When tetragonal In2GaAl3P6 (space group No. 115) (-1% biaxial strain in the (110) plane) is calculated with r2SCAN (remark: doubtful), the conduction-band effective mass is 0.35 m_0.
We ran revTPSS on tetragonal Sr2NbTiO6 (space group No. 123) (at 12 GPa) and found that its N(EF) is 0.189 states/eV per atom.
In experiments on unstrained TiN (Fm-3m), the plasma energy is 7 eV. When cubic titanium nitride (space group No. 225) (on the lattice of TiC) is calculated with PBEsol, the density of electronic states g(E) within roughly 0.2 eV on either side of the Fermi level is 0.443 states/eV per atom, the average Fermi velocity is 6.798 10⁵ m/s, the direction-averaged Drude plasma frequency is 7.455 eV and the direction-averaged ρλ is 6.195 10⁻¹⁶ Ω m².
We ran RPBE on a sheet of Ga2SeTe2 (on the lattice of Sb2SeTe2) and found that its WF is 5.34 eV.
We ran PBE+D3(BJ) on hexagonal ordered W0.5Mo0.5S2 (space group No. 187) (at 1.5 GPa) and found that its lattice constant a is 3.138 Å, its c is 11.89 Å, its volumetric mass density is 6.684 g/cm³ and its mean nearest-neighbor separation is 2.398 Å.
Experiment gives TiO2 (anatase, I41/amd) a hole mass of 0.8 m_e. We ran rSCAN on hexagonal titanium dioxide (space group No. 180) (remark: doubtful) and found that its orientationally averaged effective hole mass (harmonic average) is 1.735 m_0.
When PtNiGeSi (space group Pmn21) is calculated with PBE, the volume per atom is 14.7 A^3/atom.
When KNaMgF4 (space group I4mm) (-1.2% biaxial strain in the (001) plane) is calculated with mBJ (remark: doubtful), the orientationally averaged effective hole mass (harmonic average) is 6.668 m_0.
We ran PBE on Li4CaB2O6 (space group Pnnm) and found that its maximum first-shell Ca–neighbour separation r_max is 2.449 Å.
We ran r2SCAN on Zr4SSe7 (space group C2) and found that its conduction-band effective mass is 0.94 m_0.
We ran PBE on rocksalt germanium selenide and found that its polycrystalline longitudinal sound velocity is 4.574 km s⁻¹, its vt (polycrystal) is 2.799 km s⁻¹ and its θD^el is 324.0 K.
We ran HSE06 on scheelite-type silver pertechnetate (space group No. 88) (+3% uniaxial strain along [001]) and found that its calculated lowest direct bandgap is 2.936 eV.